Calculated properties

Q: What does GAM give for the point defect Ge(As) in In4P3As in I212121 (site fraction 1/4)?
A: The computed HOMO-LUMO gap is 0.000 eV.

Task: estimate the DD-RSH-CAM result for the point defect Zn(Al) (site 2 of 3) in Al5InN4As2 in R3 (site fraction 1/10).
Answer: computed HOMO-LUMO gap 0.000 eV and max. atomic spin moment ms 0.201 μB

Q: What does optB88-vdW give for the point defect As(Nb)× (site 3 of 5) in Nb5TaAs2P4 in P1 (48-atom supercell)?
A: The computed HOMO-LUMO gap is 0.000 eV.

Task: estimate the r2SCAN+D3(BJ) result for the point defect V(N)× (site 3 of 7) in AlGa6N7 in Cm (28-atom supercell).
Answer: computed HOMO-LUMO gap 0.000 eV

Task: estimate the WC result for the point defect N(O) in PtLi8O6 in R-3 (4.17% N substitution).
Answer: computed HOMO-LUMO gap 0.342 eV

Task: estimate the HISS result for the point defect Ge(N) in chalcopyrite-type CuPN2 (5% Ge substitution).
Answer: computed HOMO-LUMO gap 1.137 eV, net spin magnetisation per cell 1 μB and max. atomic spin moment ms 0.163 μB

Task: estimate the HISS+SOC result for In2AsSb in Cm (remark: doubtful: the k-mesh, or the interpolation on it, may be too coarse).
Answer: computed HOMO-LUMO gap 0.098 eV

Task: estimate the HSE06 hybrid DFT result for a neutral Ar interstitial in NaCuZr2F11 in P-1 (30-atom cell).
Answer: computed HOMO-LUMO gap 5.017 eV, net spin magnetisation per cell 2 μB and max. atomic spin moment ms 0.858 μB